First-principles data

Al₂Hf₂O₇ (space group C2/m) by GW (G0W0@HSE06) → calculated smallest valence-to-conduction band gap at the same k-point 5.937 eV
ordered HfTe₀.₂₅Se₀.₇₅ (space group C2), (010) biaxial strain, ε = -1.6% by DFT-PBEsol → energy difference ΔE with respect to the unstrained lattice 8.038 meV per atom, average in-plane normal stress (+ tensile, − compressive) -3.986 GPa
Heusler AlCo₂Nb (space group Fm-3m) by TM → formation enthalpy -0.47 eV/atom
CoMnNi₄ (space group Pmmm) by DFT (r2SCAN) (remark: doubtful) → formation enthalpy -0.07 eV/atom